Calculated properties

With DFT (LDA), we obtain for orthorhombic La4Cu3Ge [Pmm2, #25] (+0.8% biaxial strain in the (001) plane) a near-Fermi-level density of states (DOS, window half-width ≈ 0.2 eV) of 1.130 states/eV per atom.

Calculations on Sc2Au3In2 [R-3m] with r²SCAN+SOC yield a near-Fermi-level density of states (DOS, window half-width ≈ 0.2 eV) of 0.492 states/eV per atom.

Calculations on monoclinic Mg2La2Ag3AuIn2 [C2, #5] with DFT-r2SCAN (remark: doubtful) yield a near-Fermi-level density of states (DOS, window half-width ≈ 0.2 eV) of 0.608 states/eV per atom.

Calculations on tetragonal BaCaMg2 [P4/mmm, #123] with MS0 yield a near-Fermi-level density of states (DOS, window half-width ≈ 0.2 eV) of 0.875 states/eV per atom and an average v_F of 4.169 10⁵ m/s.

Calculations on RhNiCuSn [F-43m] with DFT-PBEsol yield a near-Fermi-level density of states (DOS, window half-width ≈ 0.2 eV) of 0.606 states/eV per atom and an average v_F of 4.515 10⁵ m/s.

With DFT-HSE06, we obtain for hexagonal Hf4RuAlC2 [P-6m2, #187] a near-Fermi-level density of states (DOS, window half-width ≈ 0.2 eV) of 0.424 states/eV per atom.

Calculations on Ca2CoO3 [Immm] with BEEF-vdW yield a near-Fermi-level density of states (DOS, window half-width ≈ 0.2 eV) of 0.474 states/eV per atom, a spin polarisation near the Fermi level of -65.67 % and a highest spin moment of any atom of 1.216 Bohr magnetons.

With HSE12s, we obtain for orthorhombic Hf2AgNi [Amm2, #38] a near-Fermi-level density of states (DOS, window half-width ≈ 0.2 eV) of 0.831 states/eV per atom and an average v_F of 2.749 10⁵ m/s.

With LAK, we obtain for hexagonal Ni2SnSb [P-6m2, #187] (+2.4% biaxial strain in the (0001) plane) a near-Fermi-level density of states (DOS, window half-width ≈ 0.2 eV) of 0.507 states/eV per atom, an average v_F of 6.536 10⁵ m/s, a ΔE vs. the undeformed cell of 12.65 meV per atom and a half-trace of the in-plane stress tensor (compression negative) of 4.489 GPa.

With DFT-PBEsol, we obtain for orthorhombic LaHfC [Pmmn, #59] a near-Fermi-level density of states (DOS, window half-width ≈ 0.2 eV) of 0.869 states/eV per atom, a G_VRH of 29.49 GPa, a Young's modulus (Voigt–Reuss–Hill average) of 73.32 GPa, an unscreened plasma energy averaged over polarisation directions of 3.268 eV, a bulk resistivity × MFP, directional mean of 15.60 10⁻¹⁶ Ω m² and a ν_VRH of 0.243.

Calculations on orthorhombic Pb2IrRhN2 [Pmmm, #47] with DFT-PBEsol yield a near-Fermi-level density of states (DOS, window half-width ≈ 0.2 eV) of 0.356 states/eV per atom.

Calculations on tetragonal BaLaO [P4/nmm, #129] with DFT (LDA) yield a near-Fermi-level density of states (DOS, window half-width ≈ 0.2 eV) of 1.402 states/eV per atom.

Calculations on tetragonal Ti4IrPt [P4/mmm, #123] with vdW-DF2 yield a near-Fermi-level density of states (DOS, window half-width ≈ 0.2 eV) of 0.612 states/eV per atom.

Calculations on rhombohedral BaSrIrGa [R3m, #160] with DFT (LDA) yield a near-Fermi-level density of states (DOS, window half-width ≈ 0.2 eV) of 0.782 states/eV per atom and an average v_F of 2.609 10⁵ m/s.

With DFT-r2SCAN, we obtain for rhombohedral InAl3AsBi3 [R3m, #160] (on the lattice of InAl3AsSb3) a near-Fermi-level density of states (DOS, window half-width ≈ 0.2 eV) of 0.039 states/eV per atom.

With DFT-r2SCAN, we obtain for monoclinic Ta2Nb7 [C2/m, #12] (+2% biaxial strain in the (100) plane) a near-Fermi-level density of states (DOS, window half-width ≈ 0.2 eV) of 1.365 states/eV per atom and a half-trace of the in-plane stress tensor (compression negative) of 1.798 GPa.